Within rev-vdW-DF2, the band of the symmetric Ru-C stretch of CH bonded to two C and Ru (one mode per cell) at the reacting site before the step O-Ru(C5H5)* + HCOOH → O-Ru(O2CH)* + CpH (earlier: RuCp2 binds at O-H and loses Cp as CpH) on α-cristobalite SiO2(101) with 4.9 single silanols per nm² (1.6 nm² cell) (remark: such values missed their lab check in r2SCAN+rVV10; less sure, as it couples to atoms that were held) is found to have a harmonic vibrational wavenumber ν̃ of 421 1/cm.